* hafnium indium nitride (Hf$_2$InN) in P6$_3$/mmc: r²SCAN (remark: without scattering by electrons; metallic, and in good metals electrons carry most of the heat; the lattice part leaves out scattering by electrons, so may be too high) electronic thermal conductivity from the Wiedemann–Franz law at room temperature 31.00 W/m-K, BTE-calculated LTC along the a axis at room temperature using r2SCAN 21.76 W/m-K, κ$_{lat}$,b (300 K, BTE, r2SCAN) 21.76 W/m-K, r2SCAN BTE lattice thermal conductivity along c at room temperature 11.62 W/m-K, κ$_L$ (avg., isotopically pure, 300 K, r2SCAN-BTE) 19.42 W/m-K, largest principal value of the r2SCAN BTE lattice thermal conductivity tensor at room temperature 21.76 W/m-K